First-principles data

tetragonal YAlN₂ [P4/mmm, No. 123] | PBEsol | incompressibility 186 GPa